We ran PBE on neutral antisite Ta on the Nb sublattice in monoclinic Hf₂TaNbC₄ (space group P2/m, no. 10) (32-atom cell) and found that its DOS within ~0.4 eV of EF is 0.286 states/eV per atom.